DFT results

monoclinic ordered Cs$_{0.25}$Rb$_{1.75}$Te (#6) by HSE06 hybrid DFT (remark: doubtful: it includes the strain energy of another functional's geometry) -> alloy formation enthalpy from the Pnma parent compounds Cs$_{2}$Te and Rb$_{2}$Te 9.222 meV per atom